First-principles data

Formula, Symmetry, Case, Method, Result
GeSiS₃, "P2₁/c, No. 14", -, r2SCAN+D4, average volume per atom 23.4 Å³ per atom
Ta2Pd3, I4/mmm, (001) surface, RPBE, RPBE adsorption energy of H 0.024 eV; CO adsorption energy (RPBE) -0.53 eV; RPBE adsorption energy of H relative to that of CO 0.56 eV
Sc3MgIr4, Im-3m, -, r²SCAN, density 11.99 g/cc; energy above the convex hull of competing phases -1 meV atom⁻¹; cohesive energy Ec 6.25 eV atom⁻¹; density of states at the Fermi level 0.32 per eV per atom
LaIn₅, "Immm, No. 71", -, r2SCAN+rVV10, bulk modulus 55 GPa
Ag₂SnSeS₂, "Cmc2₁, No. 36", -, r2SCAN+rVV10, net magnetization 0.00 μB per atom
Nb₆OsAl, "Pm-3, No. 200", (111) slab, r²SCAN, vacuum work function 3.76 eV
Cd3In2Se6, R3, -, "the study of doping limits (r2SCAN+rVV10, against HSE06's band edges)", "E_CBM − E_pin for n-type doping -0.07 eV; Fermi-level limit for hole doping, measured upward from the top of the valence band 0.87 eV"
CaRh₆GeSb₃, "P-6m2, No. 187", (0001) slab, "RPA, on RPBE's structures", ΔE_ads of CO at the RPA level -2.14 eV